Simulation summary

formula & system & theory & remark & ΔE_pass vs. N2 molecules, Fermi level at the monolayer WSe2 midgap (exothermic < 0) [eV] & passivation reaction energy (negative if exothermic) from NH3, releasing 3/2 H2 (Fermi level at mid-gap of monolayer WSe2) [eV] \\
\hline
O vacancy with added N near the interface of amorphous Al2O3 on monolayer WSe2 & in the amorphous Al2O3, 1.7 Å away from interface 1 & HSE06+D3(BJ) & one site in one model; not checked against measurements & -0.98 & 0.13 \\